SiO₂ (P6₂22, No. 180) was studied in r2SCAN meta-GGA, where its relative energy vs. the P3221 polymorph equals 13.07 meV atom⁻¹. Se (Pm3̄m, No. 221) was studied in DFT-LDA (remark: doubtful: it includes the strain energy of another functional's geometry), where its relative energy vs. the P3221 polymorph equals 71.43 meV atom⁻¹. Within WC, HgTe (P6₃/mmc, No. 194) (remark: doubtful: it includes the strain energy of another functional's geometry) is found to have a relative energy vs. the P3221 polymorph of 107.6 meV atom⁻¹. Within DFT (PBEsol), α-PbO2-type GeO₂ (remark: doubtful: it includes the strain energy of another functional's geometry) is found to have a relative energy vs. the P3221 polymorph of -110.5 meV atom⁻¹. Within DFT-LDA, SnO₂ (P3₁21, No. 152) is found to have a relative energy vs. the P3221 polymorph of 0.00 meV atom⁻¹. Within r2SCAN+D4, HgS (P6₃/mmc, No. 194) (remark: doubtful: it includes the strain energy of another functional's geometry) is found to have a relative energy vs. the P3221 polymorph of 241.3 meV atom⁻¹. Within PET-MAD-S 1.6 (machine-learned potential), Te (Cmmm, No. 65) is found to have a relative energy vs. the P3221 polymorph of 54.99 meV atom⁻¹.